First-principles data

At the r²SCAN level, Hf3N2 [P-3m1] (no spin) shows a calculated bandgap energy of 0.0 eV.